Calculated properties

With DFT (r2SCAN), we obtain for Na3Br2Cl (space group Cmcm) a formation energy of -1.9 eV atom⁻¹.
Calculations on 10H-zinc monosulfide ((0001) biaxial strain, ε = -2.4%) with r2SCAN+D3(BJ)-ATM yield a theoretical VBM–CBM gap of 2.8 eV. In experiments on unstrained ZnS (phase not stated), the band gap is 3.6 eV (bulk).